Simulation summary

Task: estimate the PBEsol+D3(BJ) result for the (101̄1) surface of rhombohedral Ba₄InZn₂ (R3̄m, rhombohedral) (t_film = 9.8 Å).
Answer: electronic density of states near the Fermi level (within about 0.2 eV) 0.901 states/eV per atom

Q: What does mBEEF give for monoclinic Pt₅Ta (C2/m, monoclinic)?
A: The electronic density of states near the Fermi level (within about 0.2 eV) is 0.665 states/eV per atom.

Task: estimate the rVV10 result for tetragonal Nb₂Si₂W (P4/mbm, tetragonal).
Answer: electronic density of states near the Fermi level (within about 0.2 eV) 0.567 states/eV per atom

Q: What does DFT (LDA) give for the (112̄0) surface of hexagonal Ga₅Sr (P6/mmm, hexagonal) (t_film = 11.4 Å) (remark: doubtful)?
A: The electronic density of states near the Fermi level (within about 0.2 eV) is 0.500 states/eV per atom.